First-principles data

r²SCAN+rVV10 run on free-standing (001) slab of tetragonal (P42/nmc) HfO₂ with 4 cation layers, indexed with a = 3.6 Å, b = 3.6 Å, c = 5.2 Å, no adsorbates (remark: not checked against measurements; it may have no barrier to the lower form; only metastable) finished: mean bond length in cation plane 1 from each surface, averaged over both sides = 2.038 Å, mean bond length in cation plane 2 from each surface, averaged over both sides = 2.092 Å